Calculated properties

r2SCAN+rVV10 run on clean Ru(0001), S atom (bonded to 2 C, and to Ru of the surface) of intact adsorbed thiophene, surface coverage 0.99 nm⁻² (remark: at best metastable, as a reacted form is lower) finished: shortest S–C bond = 1.80 Å, longest S-C bond distance = 1.81 Å, length of the S-Ru bond to the substrate = 2.35 Å, vertical distance above the highest heavy atom of the adsorbate-free surface = 2.3 Å